Ce2O2S (space group P-3m1), on the lattice of Sm2O2S | mTASK | DOS within ~0.2 eV of EF 0.822 states/eV per atom | spin polarization near the Fermi level 100 % | highest spin moment of any atom 0.914 μ_B
MoRuNiAl (space group #216), constrained to the TiRuNiAl lattice | HSE06 hybrid DFT | DOS within ~0.2 eV of EF 0.517 states/eV per atom | spin polarization near the Fermi level 14.02 % | highest spin moment of any atom 1.287 μ_B
ZrAgCd2 (space group #123) | HSE06 hybrid DFT | DOS within ~0.2 eV of EF 0.801 states/eV per atom | Fermi velocity averaged over the Fermi surface 4.385 10⁵ m/s
LaCuSn (space group F-43m) | DFT-LDA | DOS within ~0.2 eV of EF 0.125 states/eV per atom | G_Hill 38.23 GPa | isotropic Young's modulus in the Voigt–Reuss–Hill (VRH) scheme 98.97 GPa | elastic stiffness constant C11 168.4 GPa | elastic stiffness constant C12 36.16 GPa | elastic stiffness constant C44 26.05 GPa
V2C (space group P-31m) | r2SCAN+SOC | DOS within ~0.2 eV of EF 0.482 states/eV per atom
rutile osmium(IV) oxide | HSE06 hybrid DFT | DOS within ~0.2 eV of EF 0.183 states/eV per atom
ZnGePAs (space group #160), pressure: 4 GPa | r2SCAN meta-GGA | DOS within ~0.2 eV of EF 0.040 states/eV per atom
Ag4RhCu (space group I422), on the lattice of Mg4RhCu | AM05 | DOS within ~0.2 eV of EF 0.465 states/eV per atom
VRuFe4 (space group #216), constrained to the TaRuFe4 lattice | AM05 (remark: doubtful) | DOS within ~0.2 eV of EF 1.511 states/eV per atom | spin polarization near the Fermi level -18.99 % | highest spin moment of any atom 2.030 μ_B
W2V2CN3 (space group #65), constrained to the Ti2V2CN3 lattice | HSE06 hybrid DFT | DOS within ~0.2 eV of EF 0.493 states/eV per atom
Ag2GeSSe2 (space group #44) | TASK | DOS within ~0.2 eV of EF 0.069 states/eV per atom
Ag2TiCrS4 (space group #10) | r2SCAN meta-GGA (remark: doubtful) | DOS within ~0.2 eV of EF 0.249 states/eV per atom | spin polarization near the Fermi level -89.71 % | highest spin moment of any atom 2.735 μ_B
Hf2GaB6 (space group #191) | r2SCAN meta-GGA | DOS within ~0.2 eV of EF 0.180 states/eV per atom
W2Nb3C5 (space group P-6m2), on the lattice of W2Mo3C5 | DFT (PBEsol) | DOS within ~0.2 eV of EF 0.460 states/eV per atom
Zn7P (space group #225), constrained to the Cu7P lattice | LDA (VWN) | DOS within ~0.2 eV of EF 0.261 states/eV per atom
2H-niobium(IV) selenide, (0001)-plane biaxial strain: +3% | HSE06+D3(BJ) | DOS within ~0.2 eV of EF 0.801 states/eV per atom | ΔE vs. the undeformed cell 24.74 meV/atom | average in-plane stress (tensile positive) 5.996 GPa